| crystal | symmetry | case | functional | remark | γ_surf [J m⁻²] |
|---|---|---|---|---|---|
| D019 Ti3Sn | P63/mmc | (10-10) surface, 15.2 Å film | PET-OMat-S (machine-learned potential) | - | 1.4 |
| Zr2Ta3Ge4(0 1 0) surface | P21/c | thickness t = 6.9 Å | BEEF-vdW | doubtful: it includes the strain energy of another functional's geometry | 2.2 |
| InBiO2 | P63/mmc | (10-10) surface, 8.7 Å film | HISS | doubtful: it includes the strain energy of another functional's geometry | 0.7 |
| MoNiAs(10-10) surface | P-62m | thickness t = 5.2 Å | r2SCAN+rVV10 | doubtful: it includes the strain energy of another functional's geometry | 2.1 |
| KAcSeTe(11-20) surface | R3m | thickness t = 9.3 Å | SG4 | doubtful: it includes the strain energy of another functional's geometry | 0.5 |
| PdCu5 | Cmmm | (100) surface, 3.7 Å film | DFT-r2SCAN | - | 1.7 |
| BaCaZn2Sn2(11-20) surface | P-3m1 | thickness t = 9.3 Å | DFT-HSE06 | doubtful: it includes the strain energy of another functional's geometry | 0.6 |
| Ca6Zn5Ga(0 1 0) surface | Cmmm | thickness t = 22.9 Å | HISS | doubtful: it includes the strain energy of another functional's geometry | 0.7 |
| VMo4Ir5(1 1 0) surface | P4/mmm | thickness t = 7.7 Å | PET-OMAD-S (machine-learned potential) | - | 3.2 |
| Fe2PdAl2B2(1 0 0) surface | Cmmm | thickness t = 7.2 Å | DFT-HSE06 | doubtful: it includes the strain energy of another functional's geometry | 2.4 |
| ordered W0.25Mo0.75Ru(11-20) surface | P-6m2 | thickness t = 4.1 Å | r2SCAN+SOC | doubtful: it includes the strain energy of another functional's geometry | 2.8 |
| HfAuAg(1 0 0) surface | P4/nmm | thickness t = 5.1 Å | DFT-HSE06 | doubtful: it includes the strain energy of another functional's geometry | 1.6 |